Computed values

When orthorhombic Ca2Ni (Cmcm, no. 63) is calculated with r²SCAN, the Ca 3d partial density of states at the Fermi level per eV per Ca atom is 0.43 and the Ni 3d partial density of states at the Fermi level per eV per Ni atom is 0.45.
When WP4O12 (C2/c) is calculated with r2SCAN+U, the critical temperature for antiferromagnetic order is 1.4 K, the T_MF is 3.3 K, the Curie–Weiss temperature is -3.1 K, the spin-wave bandwidth is 0.86 meV, the maximum spin-wave velocity is 0.63 km s⁻¹ and the min. magnon speed is 0.02 km s⁻¹.